compound & space group & case & functional & remark & oxygen-17 hyperfine interaction tensor eigenvalue closest to zero [MHz] & ¹⁷O HFC principal value Aii (second largest in magnitude) [MHz] & principal component of A(¹⁷O) with the largest absolute value [MHz] & core contribution to the ¹⁷O Fermi contact term [MHz] \\
\hline
HfO2 & Pca21 & Si on Hf's site next to interstitial O, charge -1, spin 1/2, about C1 symmetry, nucleus: O with 3 Hf at 2.03 to 2.14 Å, 4.55 Å from the atom with the most spin & HSE06 hybrid DFT & this charge is never the stable one; the electron may be partly the host's own & -1.36 & -1.40 & -10.5 & 2.37 \\
tetragonal rutile SnO₂ & - & N-N pair (N(O)–N(O)), charge 0, spin 1, about C2h symmetry, nucleus: O with 3 Sn at 2.06 to 2.08 Å, 2.92 Å from the atom with the most spin, mean of 4 alike & HSE06 hybrid DFT & - & -0.17 & 0.55 & -5.17 & 1.39 \\
m-ZrO₂ & - & Ge-Ge pair (Ge(Zr)–Ge(Zr)), charge -1, spin 1/2, about C1 symmetry, nucleus: O with 3 Zr at 2.13 to 2.24 Å and 1 Ge at 2.41 Å, 2.41 Å from the atom with the most spin & HSE06 hybrid DFT & this charge is never the stable one & -38.0 & -38.1 & -74.6 & 9.63 \\
tetragonal TiSrO₃ & - & F-Mg pair (F(O)–Mg(Ti)), charge 0, spin 1/2, on the O site with 4 Sr and 2 Ti at a mean 2.49 Å, about C1 symmetry, nucleus: O with 2 Ti at 1.92 to 2.07 Å and 2 Sr at 2.62 to 2.72 Å, 2.57 Å from the atom with the most spin & HSE06 hybrid DFT & this charge is never the stable one; some of the distortion may be the host's own & 4.14 & 4.66 & -66.6 & 20.7 \\
alpha-Al₂O₃ & - & Mo interstitial (Moᵢ), charge +2, spin 1, about S6 symmetry, nucleus: O with 4 Al at 1.86 to 1.99 Å, 3.3 Å from the atom with the most spin, mean of 6 alike & HSE06 hybrid DFT & - & -0.05 & 0.53 & 0.74 & 0.00 \\
4H-SiC & P6₃mc & Ge-O pair (Ge(Si)–O(C)), 4H polytype, charge +1, spin 1/2, on the hexagonal site of C and the quasi-cubic site of Si, about Cs symmetry, nucleus: O with 3 Si at 1.83 to 1.85 Å, part of the defect, 2.56 Å from the atom with the most spin & HSE06 hybrid DFT & - & -178 & -179 & -214 & 6.64 \\
quartz-type GeO₂ & - & Si-Y pair (Si(Ge)–Y(Ge)), charge 0, spin 1/2, about C1 symmetry, nucleus: O with 1 Ge at 1.70 Å and 1 Y at 2.08 Å, 2.87 Å from the atom with the most spin & HSE06 hybrid DFT & a lower, rearranged state exists & -1.93 & -2.07 & -25.4 & 6.44 \\
HfZrO4 & Pc & Ti on Hf's site next to interstitial H, polar orthorhombic phase, Hf and Zr in alternate (001) planes, charge -2, spin 1/2, about C1 symmetry, nucleus: O with 1 Ti at 2.05 Å, 2 Zr at 2.06 to 2.09 Å and 1 H at 2.32 Å, 2.05 Å from the atom with the most spin & HSE06 hybrid DFT & - & 1.59 & 4.09 & 4.67 & -1.28 \\
hexagonal La₂O₃ & - & F-Ge pair (F(O)–Ge(La)), charge -1, spin 1/2, on the O site with 4 La at a mean 2.39 Å, about C1 symmetry, nucleus: O with 5 La at 2.39 to 2.85 Å, 3.44 Å from the atom with the most spin & HSE06 hybrid DFT & this charge is never the stable one & -6.91 & -7.00 & -13.6 & 1.77 \\
cubic Y2O3 & Ia-3 & Ge on Y's site next to a vacancy of O, charge -2, spin 1/2, on the Y site with 6 O at a mean 2.28 Å, about C1 symmetry, nucleus: O with 3 Y at 2.15 to 2.23 Å, 3.29 Å from the atom with the most spin & HSE06 hybrid DFT & - & -12.2 & -12.3 & -24.2 & 3.09 \\
cubic In₂O₃ & - & Tc-for-In substitution (Tc(In)), charge +2, spin 1, on the In site with 6 O at a mean 2.19 Å, about C2 symmetry, nucleus: O with 1 Tc at 1.90 Å and 3 In at 2.33 to 2.37 Å, 1.9 Å from the atom with the most spin, mean of 2 alike & HSE06 hybrid DFT & - & 0.02 & 8.38 & -13.7 & 2.74 \\
MgO & - & N-N pair (N(O)–N(O)), charge +2, spin 1, about D2h symmetry, nucleus: O with 6 Mg at 1.91 to 2.17 Å, 3.17 Å from the atom with the most spin, mean of 4 alike & HSE06 hybrid DFT & - & -0.38 & -0.46 & -2.83 & 0.51 \\
ZnGaInO₄ & P2/m & W-for-In substitution (W(In)), Ga and Zn ordered in rows, charge +1, spin 1, on the In site with 6 O at a mean 2.19 Å, about C2h symmetry, nucleus: O with 1 Ga at 1.99 Å, 1 W at 2.12 Å and 2 In at 2.24 Å, 2.12 Å from the atom with the most spin, mean of 2 alike & HSE06 hybrid DFT & sensitive to the k-mesh & -1.02 & -1.55 & 3.91 & -0.02 \\
anatase TiO₂ & - & vanadium-for-Ti substitution, charge -1, spin 1, about C2v symmetry, nucleus: O with 2 Ti at 1.88 to 1.89 Å and 1 V at 2.07 Å, 2.07 Å from the atom with the most spin & HSE06 hybrid DFT & - & -1.42 & 2.48 & 2.95 & -0.01 \\
ZrSiO₄ & I4₁/amd & P-vacancy pair (P(Si)–V(O)), charge 0, spin 1/2, about Cs symmetry, nucleus: O with 1 P at 1.63 Å and 2 Zr at 2.16 to 2.25 Å, 4.31 Å from the atom with the most spin, mean of 2 alike & HSE06 hybrid DFT & - & -24.9 & -25.2 & -35.3 & 2.08 \\
quartz (SiO₂) & P3₂21 & P-Zr pair (P(Si)–Zr(Si)), charge 0, spin 1/2, about C1 symmetry, nucleus: O with 1 Si at 1.63 Å and 1 P at 1.64 Å, 1.64 Å from the atom with the most spin & HSE06 hybrid DFT & this charge is never the stable one & -140 & -141 & -207 & 15.3 \\
beta-Ga₂O₃ & C2/m & C-Li pair (C(O)–Li(Ga)), charge +1, spin 1/2, on the Ga site with 6 O at a mean 2.00 Å and the O site with 4 Ga at a mean 2.01 Å, about Cs symmetry, nucleus: O with 4 Ga at 1.85 to 2.09 Å, 3.87 Å from the atom with the most spin, mean of 2 alike & HSE06 hybrid DFT & this charge is never the stable one & -3.33 & -3.49 & -6.34 & 0.65 \\